crystal	case	theory	remark	result
CH₃CH₂I(ads) → CH₂CH₂I(ads) + H(ads) on Ru(0001) at a CH₂CHCH₂ precoverage of 2.9 nm⁻²	surface cell area 1.02 nm²	optB88-vdW//rev-vdW-DF2	the same calculation in rev-vdW-DF2 missed its lab check on clean surfaces' barriers; an adsorbed state may be short-lived	Ea of the reverse step, with the products adsorbed apart as the reference 0.44 eV
elementary step HCOOH* → HCO* + OH* on Mo(321) at an I precoverage of 5.4 nm⁻²	surface cell area 1.11 nm²	RPBE//rev-vdW-DF2	the layer rearranges into a higher form than its reference, and a lower one may exist	Ea of the reverse step, with the products adsorbed apart as the reference 2.03 eV; ETS(covered) − ETS(clean), both relative to the gas phase 1.80 eV
surface reaction Si₃H₈(ads) → SiH₃SiHSiH₃(ads) + H(ads) on Co/Si-terminated CoSi(100) initially covered with PF₃ at 4.3 per nm²	surface cell area 1.17 nm²	rev-vdW-DF2	this method missed its lab check on clean surfaces' barriers; an adsorbate has partly split; further bonds break past the saddle	Ea of the reverse step, with the products adsorbed apart as the reference 1.15 eV